DFT results

With r2SCAN+rVV10, we obtain for Pb/1H-MoTe2 free-standing monolayer with one Te2 double vacancy, both Te atoms of a column removed (one Pb atom) (adatom at its binding site) a Bader charge of Pb of 0.38 e, a Hirshfeld moment of Pb of 0.00 μB, a net spin moment of 0.0 μB and a shortest Pb-Mo distance of 2.99 Å.